First-principles data

Crystal, System, Functional, Result
"first transition state in the aqueous cleavage of the Si-Ge bond of SiH2-Ge on an edge of a ten-atom cage cut from silicon and capped with H, as on a (100) face, with Si elsewhere (a cluster model of SiGe) by F⁻", "3 further explicit waters, etchant at 1 mol/L, associative path; at this point: Si-F forms", ωB97M-V/SMD//B3LYP-D4, "WBI of the Si–Ge bond to the leaving group 0.86; IAO atomic charge at the Si centre 0.44 e; net atomic charge of the leaving Ge from IAO population analysis -0.17 e; WBI(Si–F, forming) 0.14"
"aqueous-phase first transition state for Si-Ge bond cleavage of SiH(OH)2-GeH3, a SiGe cluster model, by HF2⁻ in the presence of NH4⁺", "3 further explicit waters, etchant at 1 mol/L, its parts already together, associative path; at this point: Si-F forms", ωB97M-V/SMD//B3LYP-D4, "WBI of the Si–Ge bond to the leaving group 0.91; IAO atomic charge at the Si centre 1.28 e; net atomic charge of the leaving Ge from IAO population analysis 0.15 e; WBI(Si–F, forming) 0.21"
first transition state of Si-Ge bond breaking in the wet etching of SiGe by aqueous OH⁻ (cluster model Si(GeH3)(OH)2-GeH3), "no further explicit waters, etchant at 1 mol/L, associative path; at this point: Si-O forms and H transfer", ωB97M-V/SMD//B3LYP-D4, "WBI of the Si–Ge bond to the leaving group 0.88; IAO atomic charge at the Si centre 1.19 e; net atomic charge of the leaving Ge from IAO population analysis 0.13 e; WBI(Si–O, forming) 0.18"
"second transition state in the aqueous oxidation of the Si-Ge bond of SiH2-Ge on an edge of a ten-atom cage cut from silicon and capped with H, as on a (100) face, with Si elsewhere (a cluster model of SiGe) by HO2⁻", "3 further explicit waters, etchant at 1 mol/L, multistep oxidation; at this point: Ge-O forms, Si-Ge breaks and O-O breaks", ωB97M-V/SMD//B3LYP-D4, WBI of the Si–Ge bond to the leaving group 0.31; IAO atomic charge at the Si centre 0.75 e; net atomic charge of the leaving Ge from IAO population analysis -0.30 e
intermediate in the aqueous oxidation of the Si-Ge bond of Si(GeH3)3-GeH3 (a cluster model of SiGe) by H2O2 with NH3, "3 further explicit waters, etchant at 1 mol/L, its parts already together, multistep oxidation; at this point: adduct", ωB97M-V/SMD//B3LYP-D4, WBI of the Si–Ge bond to the leaving group 0.92; IAO atomic charge at the Si centre 0.34 e; net atomic charge of the leaving Ge from IAO population analysis 0.20 e; Wiberg bond index (WBI) for the new Si-O bond 0.35
the intermediate in the aqueous oxidation of the Si-Ge bond of SiH(OH)2-GeH3 (a cluster model of SiGe) by H2O2 with NH3, "3 further explicit waters, etchant at 1 mol/L, its parts already together, multistep oxidation; at this point: adduct", ωB97M-V/SMD//B3LYP-D4, WBI of the Si–Ge bond to the leaving group 0.83; IAO atomic charge at the Si centre 1.28 e; net atomic charge of the leaving Ge from IAO population analysis 0.10 e
first transition state encountered when aqueous F⁻ breaks the Si-Ge bond of Si(OH)F2-GeH3 (a cluster representing SiGe), "3 further explicit waters, etchant at 1 mol/L, associative path; at this point: Si-F forms", ωB97M-V/SMD//B3LYP-D4, "WBI of the Si–Ge bond to the leaving group 0.91; IAO atomic charge at the Si centre 1.65 e; net atomic charge of the leaving Ge from IAO population analysis 0.16 e; WBI(Si–F, forming) 0.16"
the second transition state in the aqueous cleavage of the Si-Ge bond of Si(GeH3)(OH)2-GeH3 (a cluster model of SiGe) by water, "2 further explicit waters, in pure water, associative path; at this point: Si-Ge breaks", ωB97M-V/SMD//B3LYP-D4, WBI of the Si–Ge bond to the leaving group 0.16; IAO atomic charge at the Si centre 1.50 e; net atomic charge of the leaving Ge from IAO population analysis -0.38 e
intermediate formed when H2SO5 oxidizes the Si-Ge bond of the SiGe model cluster Si(OH)3-GeH3 in water, "3 further explicit waters, etchant at 1 mol/L, its parts already together, multistep oxidation; at this point: adduct", ωB97M-V/SMD//B3LYP-D4, WBI of the Si–Ge bond to the leaving group 0.86; IAO atomic charge at the Si centre 1.53 e; net atomic charge of the leaving Ge from IAO population analysis 0.14 e